Simulation summary

1. hafnon (HfSiO₄), Co atom occupying a Hf lattice site (CoHf), spin-polarized, total moment 5 μB at charge state 0 and 4 μB at charge state -1: HISS (remark: such values missed their lab check) Eem^vert (e⁻ capture, initial q = 0) 5.29 eV, optical ionization energy (vertical) for electron detrapping from charge -1 8.00 eV, vertical luminescence energy for valence-band hole capture, initial defect charge -1 0.21 eV, vertical optical ionization energy, hole to the valence band, initial charge state 0 2.91 eV